Formula & Case & Theory & Remark & Result \\
\hline
bare In0.5Ga0.5As(110) & surface Ga atom (bonded to 3 As, and to As of the adsorbate; 0.6 Å below the adsorbate-free surface's top heavy atom) beside intact adsorbed AsH3, coverage 0.69 per nm² & HSE06 ΔSCF on r2SCAN+rVV10 geometries & its lab check passed, but had no case like this; the alloy is an ordered stand-in & core-level Ga 2p3/2 binding-energy shift (relative to the substrate's own line) 0.12 eV \\
bare β-Ga2O3(010) & surface Ga atom (bonded to 3 O, and to Cl of the adsorbate; level with the adsorbate-free surface's top heavy atom; one of 2 alike) beside intact adsorbed HfCl4, coverage 0.73 per nm² & HSE06 ΔSCF on r2SCAN+rVV10 geometries & its lab check passed, but had no case like this; the surface is metastable, as it has a lower form; at best metastable, as a reacted form is lower; a bond of the surface opens & core-level Ga 2p3/2 binding-energy shift (relative to the substrate's own line) 0.74 eV \\
clean GaN(10$\bar{1}$0) & surface Ga atom (bonded to 3 N, and to I of the adsorbate; 0.2 Å below the adsorbate-free surface's top heavy atom; one of 2 alike) beside intact adsorbed SiH2I2, adsorption density 1.01 nm⁻² & r2SCAN ΔSCF on r2SCAN+rVV10 geometries & its lab check passed, but had no case like this; at best metastable, as a reacted form is lower & core-level Ga 2p3/2 binding-energy shift (relative to the substrate's own line) 0.54 eV; initial-state part of the Ga 2p3/2 shift (relative to the substrate's own line) 0.63 eV; final-state (screening) part of the Ga 2p3/2 shift (relative to the substrate's own line) -0.09 eV \\
amorphous InGaZnO$_4$ with 6.9 OH groups/nm² & surface Ga atom (bonded to 4 O, and to O of the adsorbate; 2.3 Å below the adsorbate-free surface's top heavy atom) beside the adsorbed product of the step O-SnMe(NMe2)2* + H2O → O-SnMe(NMe2)(OH)* + HNMe2 (earlier: SnMe(NMe2)3 binds at O-H and loses NMe2 as HNMe2), adsorption density 0.86 nm⁻² & PBEsol ΔSCF on r2SCAN+rVV10 geometries & its lab check passed, but had no case like this; one small patch, and a learned potential made the glass; the surface is metastable, as it has a lower form; the product may have lower forms & core-level Ga 2p3/2 binding-energy shift (relative to the substrate's own line) 0.49 eV \\